Calculated properties

With revTPSS, we obtain for Ti$_2$Cr$_2$C$_3$ (C2/m) a density of states within about 0.2 eV of the Fermi energy of 0.670 states/eV per atom.
Calculations on ZrCoGa$_5$ (P4/mmm) (in the LuCoGa$_5$ lattice) with LDA (VWN) yield a density of states within about 0.2 eV of the Fermi energy of 0.401 states/eV per atom.
Calculations on Ag4TeS5 (I4/m) with TASK yield a density of states within about 0.2 eV of the Fermi energy of 0.432 states/eV per atom.
With MGGAC, we obtain for CrSi (chromium monosilicide) (P2$_1$/c) (uniaxial strain ε = -1% along [100]) a density of states within about 0.2 eV of the Fermi energy of 0.563 states/eV per atom.